Calculated properties

Task: estimate the PBEsol result for beta-Ga2O3 (space group C2/m) (+1.2% biaxial strain in the (100) plane).
Answer: minimum optical phonon frequency ω_min at the Γ point (imaginary modes negative) 105.2 cm-1, average high-frequency dielectric constant 4.217 and directionally averaged long-wavelength refractive index 2.054
Measurements on unstrained Ga2O3 (β, C2/m) find an electronic permittivity of 3.57 and a refractive index of 1.95 (at 800 nm, approximate, anisotropy very small).

Q: What does HSE06 give for NaSiH (space group P21/m)?
A: The average volume per atom is 16.9 Å^3/atom.

Task: estimate the r2SCAN result for D019 Ti3Sn.
Answer: DOS near E_F (about ±0.2 eV) 1.028 states/eV per atom

Task: estimate the PET-OMat-S (machine-learned potential) result for PdPt2As2 (space group R-3m).
Answer: G_VRH 32.09 GPa, Young's modulus (Voigt–Reuss–Hill average) 89.23 GPa, elastic constant C11 170.2 GPa, elastic constant C12 104.5 GPa, elastic constant C13 117.2 GPa and elastic constant C33 219.1 GPa

Q: What does r²SCAN+SOC give for orthorhombic CsMgZn3As3 (space group Pmm2) (remark: doubtful: it includes the strain energy of another functional's geometry)?
A: The ΔH_f is -0.52 eV per atom.

Q: What does HSE06 give for Ca2LaYZn2 (space group Pm)?
A: The average volume per atom is 30.4 Å^3/atom.

Q: What does SevenNet-0 (machine-learned potential) give for Co4Mn3NiB4 (space group Amm2)?
A: The ΔH_f is -0.31 eV per atom.

Task: estimate the vdW-DF-cx result for Sc2CrMn2Fe (space group C2/m) (remark: doubtful: it includes the strain energy of another functional's geometry).
Answer: ΔH_f -0.01 eV per atom

Task: estimate the PET-MAD-S 1.6 (machine-learned potential) result for orthorhombic TiSi2C3 (space group Pmm2).
Answer: incompressibility 199 GPa

Q: What does PBEsol give for cubic Mg4GaNbO8 (space group F-43m) (remark: without LO-TO splitting)?
A: The top zone-centre optical mode is 821 cm-1.

Q: What does LDA give for Ti2CSb (space group R-3m)?
A: The DOS near E_F (about ±0.2 eV) is 0.831 states/eV per atom and the Fermi-surface average of v_F is 3.842 10⁵ m/s.

Q: What does Stillinger-Weber (force field) give for Hg4Se3Te (space group R3m) (+1.2% biaxial strain in the (11-20) plane)?
A: The minimum optical phonon frequency ω_min at the Γ point (imaginary modes negative) is 28.67 cm-1.

Q: What does r2SCAN give for cubic LaCu4Pd (space group F-43m)?
A: The average volume per atom is 15.4 Å^3/atom.

Q: What does RS-DDH give for rhombohedral Na2BrI (space group R-3m)?
A: The calculated lowest direct band-gap energy E_dir is 5.422 eV.

Task: estimate the PBEsol result for tetragonal Ca4CoCuAg2N2 (space group I4/mmm).
Answer: elastic constant C13 44.01 GPa, elastic constant C33 195.0 GPa, elastic constant C44 36.08 GPa, highest spin moment of any atom 1.080 μB, Poisson's ratio (Voigt–Reuss–Hill average) 0.269 and speed of sound (longitudinal, polycrystalline) 5.080 km s⁻¹

Q: What does HSE06 give for TaNb2Ru3Ni3Cu3 (space group P-1)?
A: The DOS near E_F (about ±0.4 eV) is 0.232 states/eV per atom and the mixing energy relative to NbRuNiCu and TaRuNiCu in the Pmmm structure is 0.059 meV per atom.

Task: estimate the PBEsol result for tetragonal NiCuTe (space group P4/nmm).
Answer: DOS near E_F (about ±0.2 eV) 0.492 states/eV per atom, G_VRH 38.52 GPa, Young's modulus (Voigt–Reuss–Hill average) 103.9 GPa, elastic constant C11 171.0 GPa, elastic constant C12 65.99 GPa and elastic constant C13 92.66 GPa

Q: What does mBJ give for zinc-blende HgSe (space group F-43m) (remark: doubtful: so small a gap may close between the k-points)?
A: The calculated energy gap is 0.03 eV.
Experimentally, HgSe (F-43m) has a band gap of 0.0 eV (zero-gap material).

Q: What does vdW-DF-cx give for tetragonal Al2Se2Te (space group I4_1md)?
A: The calculated lowest direct band-gap energy E_dir is 2.503 eV.

Task: estimate the PET-OMat-S (machine-learned potential) result for trigonal V2W3CN4 (space group P3m1).
Answer: ΔH_f -0.66 eV per atom

Q: What does AFQMC give for cubic ZnTlF3 (space group Pm-3m)?
A: The cohesive energy (E_coh) is 3.596 eV per atom.

Q: What does optPBE-vdW give for hexagonal KTe (space group P6_3/mmc)?
A: The calculated lowest direct band-gap energy E_dir is 0.629 eV.

Task: estimate the PET-MAD-S 1.6 (machine-learned potential) result for tetragonal SrCuBiF (space group P4/nmm).
Answer: average volume per atom 21.8 Å^3/atom

Q: What does optB88-vdW give for tetragonal LiHg2AlSe4 (space group I-4)?
A: The average volume per atom is 26.8 Å^3/atom.

Q: What does optB88-vdW give for Pt3TeS3Se2 (space group P3m1)?
A: The average volume per atom is 21.1 Å^3/atom.

Task: estimate the PBEsol result for MgIrZn2 (space group I4/mmm).
Answer: Debye temperature Θ_D from the average sound velocity 322.2 K

Q: What does r2SCAN give for tetragonal GaNbO4 (space group I4_1md)?
A: The a-axis lattice constant is 6.567 Å, the lattice parameter c is 6.048 Å, the density is 5.772 g/cm3 and the average nearest-neighbor distance ⟨d_NN⟩ is 1.942 Å.

Q: What does r2SCAN give for Ba3CaSe4 (space group P4/mmm) (-4.5% uniaxial strain along [110])?
A: The mean transverse normal strain is 0.670 %.

Task: estimate the PBEsol result for tetragonal CdGa2GeAs4 (space group I-42m).
Answer: calculated energy gap 0.00 eV

Task: estimate the SevenNet-l3i5 (machine-learned potential) result for Cs2AcLaSe4 (space group P2/m).
Answer: average volume per atom 38.1 Å^3/atom

Task: estimate the rev-vdW-DF2 result for SrPdAuSi2 (space group I-4m2) (-2.4% uniaxial strain along [110]).
Answer: DOS near E_F (about ±0.2 eV) 0.454 states/eV per atom, E_strain 2.906 meV per atom and σ (uniaxial, tension positive) -2.120 GPa

Q: What does LDA give for tetragonal GeSi5 (space group I-4m2) (at 1 GPa)?
A: The calculated lowest direct band-gap energy E_dir is 0.453 eV.